Simulation summary

crystal; symmetry; method; longitudinal wave velocity vl [km s⁻¹]; transverse sound velocity [km s⁻¹]; Debye temperature (ΘD) [K]; measured
tetradymite-type Sb2Te2Se; R-3m, No. 166; vdW-DF3-opt2; 3.24; 1.90; 193; -
LaCoGe3; I4mm; MS2; 5.00; 2.86; 360; -
alpha-GaTe; -; r2SCAN meta-GGA; 2.42; 1.44; 128; Debye temperature 158 K (monoclinic)
cubic Mg2Si; Fm-3m, No. 225; optB86b-vdW; 7.64; 4.82; 570; Debye temperature 398 K
LuCo3B2; P6/mmm; RPBE; 6.23; 3.62; 539; Debye temperature 476 K (calorimetric, specific heat)
YAB (YAl3(BO3)4); R32, No. 155; r2SCAN+D4; 9.38; 4.96; 785; Debye temperature 820 K (calorimetric, approximate, from specific heat at 1.5-25 K)
tetragonal Tl2Ba2CaCu2O8; I4/mmm, No. 139; vdW-DF3-opt2; 4.63; 2.56; 345; Debye temperature 260 K (calorimetric)
clathrate-I Ba4Au3Ge20; -; RPBE; 3.51; 1.81; 205; Debye temperature 251 K (type-I clathrate, diffraction, powder XRD ADPs)